Tl2AgBiF6 (#14)
functional: r2SCAN
magnetic moment: 0.00 μB/atom

Li8Co2O7 (P-31m), no spin
functional: r2SCAN
density: 3.20 g/cm³
cohesive energy: 4.14 eV/atom

ludwigite-type Ni2AlO2(BO3)
functional: r2SCAN+U
calculated band gap: 3.57 eV

LiNbO3-type FeScO3 (#161)
functional: r2SCAN
magnetic moment: 0.00 μB/atom

K6O2(O2) (#12)
functional: r2SCAN
volume: 20.7 Å³/atom

CuBO2 (#166)
functional: r2SCAN+rVV10
formation energy: -1.18 eV/atom

CNSBr (#4)
functional: r2SCAN+D4
formation energy: 0.42 eV/atom

CsTl4I5 (#166)
functional: PBE
calculated least direct gap: 2.30 eV

Rb2Sn2O3 (#199)
functional: r2SCAN
electronic permittivity by r2SCAN: 4.37

Be2CrF6 (#14)
functional: r2SCAN+U+rVV10
density: 2.76 g/cm³
energy above competing phases: 49 meV/atom

TlNi2Se2 (#139), no spin
functional: r2SCAN
density: 7.92 g/cm³
cohesive energy: 3.58 eV/atom
states at Fermi level: 0.898 per eV per atom

FeCl2 (#12)
functional: r2SCAN+U+rVV10
density: 3.25 g/cm³
energy above competing phases: -265 meV/atom
measured: FeCl2 (hexagonal, R-3m): density 3.16 g/cm³ (298 K)